Within HSE, a (001) slab of Tl2CdGeS4 [#121] (9.7 Å film) is found to have an ionization energy of 5.76 eV. F(i)^{0} in BiSF [#62] (24-atom cell) was studied in SCAN0 (remark: doubtful), where its calculated widest gap near the Fermi level equals 2.347 eV.